{"compound": "low-density a-InGaZnO4 model with ρ = 5.24 g·cm⁻³", "system": "O atom (bonded to 1 In, 1 Ga and 1 Zn; 2.59 Å from the defect) at an O vacancy (charge 0; the missing O was bonded to 2 Ga and 2 Zn; nearest metals Ga at 1.5 Å, Ga at 1.6 Å, Zn at 2.5 Å, Zn at 3.3 Å and Zn at 3.6 Å)", "method": "r²SCAN", "remark": "such values missed their lab check; a learned potential made the glass", "oxygen-17 quadrupolar coupling C_Q [MHz]": 5.42, "EFG asymmetry parameter η": 0.46}